Simulation summary

A (001) thin film of Ge3Te4 (~12 Å thick, outermost Te replaced by Se) was studied in DFT-LDA (remark: doubtful), where its electronic density of states near the Fermi level (within about 0.2 eV) equals 0.454 states/eV per atom.

The (10-10) surface of IrGa2 in P-62m (18.4 Å thick film) was studied in DFT (PBEsol), where its electronic density of states near the Fermi level (within about 0.2 eV) equals 0.375 states/eV per atom.

The (001) surface of FeAlGe in P4/nmm (16.4 Å thick film) was studied in HSE06 hybrid DFT, where its electronic density of states near the Fermi level (within about 0.2 eV) equals 0.317 states/eV per atom.

Within r2SCAN meta-GGA, a (100) thin film of MoFePtNi (thickness t ≈ 7 Å) (remark: doubtful) is found to have an electronic density of states near the Fermi level (within about 0.2 eV) of 0.805 states/eV per atom, a spin polarization around the Fermi energy of 0.02 % and a maximum local spin moment of 3.073 Bohr magnetons.